{"formula": "AlCu2GaS4", "sg": "I-42m", "xc": "HSE12s", "calculated minimum direct energy gap [eV]": 2.460}